First-principles data

orthorhombic SnZnSrSe4 (space group Fdd2, #43) was studied in the study of doping limits (r2SCAN+rVV10, against HSE06's band edges), where its p-type doping limit above the VBM equals 0.76 eV and its E_CBM − E_pin for n-type doping equals 0.70 eV. Within the study of doping limits (r2SCAN+rVV10, against HSE06's band edges), rhombohedral GaZnPS (space group R3m, #160) is found to have an E_CBM − E_pin for n-type doping of 0.72 eV and a max(n-type doping limit below CBM, p-type doping limit above VBM) of 0.72 eV. Within r2SCAN, the (001) surface of NdMgNi4H4 (space group Pmn21) is found to have a surface energy of 1.2 J/m². Within r2SCAN, Cr2C (space group Pnnm) (no spin) is found to have a G of 156 GPa and a Young's modulus of elasticity of 399 GPa. Ta2Tc (space group I4/mmm) was studied in r2SCAN, where its net spin moment equals 0.0 μB/atom. Within r2SCAN, Ni3Sn-type Al3La (space group P63/mmc, #194) is found to have a volume of 22 A^3/atom. The (111) surface of orthorhombic IrZr (space group Cmcm, #63) was studied in r2SCAN, where its surface energy equals 1.9 J/m². Within r2SCAN, palmierite-type V2Pb3O8 is found to have a density ρ of 7.49 g/cc, an E_hull (compound itself excluded from the hull) of 22 meV atom⁻¹ and a crystal binding energy relative to isolated atoms of 5.17 eV/atom. orthorhombic GaLaOSe2 (space group Pca21, #29) was studied in r2SCAN, where its hydrogenic donor binding energy equals 118.7 meV, its effective donor Bohr radius a_D equals 4.0 Å and its total (electronic + ionic) dielectric constant ε_0 for screening of a point charge equals 15.6. Within r2SCAN+rVV10, rhombohedral Hf5Al2N3 (space group R-3m, #166) is found to have a G of 134 GPa and a Young's modulus of elasticity of 323 GPa. Within r2SCANh, monoclinic Nb8Sn7CdO28 (space group C2, #5) is found to have a volume of 14 A^3/atom. LiRhGe4 (space group I4/mcm) was studied in r2SCAN+rVV10, where its E_hull (compound itself excluded from the hull) equals 42 meV atom⁻¹ and its density of states at the Fermi level equals 0.19 per eV per atom.